## α-cristobalite SiO2(101) with 4.9 single silanols per nm², O atom (in C2H8AlHfO3; bonded to Al and Hf; accepting an H bond from O) of the adsorbed product of the step Hf-O-H* + AlMe3 → Hf-O-AlMe2* + CH4 (earlier: HfCl4 binds at O-H and loses Cl as HCl, then H2O replaces the grafted group's Cl with OH, releasing HCl (three times)), coverage 0.61 per nm²
HSE06 ΔSCF on r2SCAN+rVV10 geometries results
remark: its lab check passed, but had no case like this; the product may have lower forms
O 1s XPS binding energy referred to the vacuum level of the surface before adsorption and calibrated to a single measured peak: 535.99 eV
ΔE<sub>B</sub>(O 1s) relative to the substrate line: -1.96 eV

## melt-quenched amorphous InGaZnO<sub>4</sub> (quench rate 3 K/ps), O atom (bonded to 1 In, 1 Ga and 1 Zn; 3.23 Å from the defect) at interstitial H (charge -1; as H on metal; nearest metals Ga at 1.7 Å, Zn at 1.9 Å, Ga at 2.4 Å, Ga at 2.6 Å and Ga at 3.2 Å)
r2SCAN meta-GGA results
remark: not checked against measurements; a learned potential made the glass; usually not the lowest form at this charge; without the cell's charged background, about 0.2 eV higher per unit of positive charge; with the core hole its sign may differ
O 1s binding energy shift in the initial-state approximation, relative to the O mean in the pristine film: 0.33 eV
initial-state contribution to the O 1s binding energy shift, referenced to the same atom with no defect present: -0.05 eV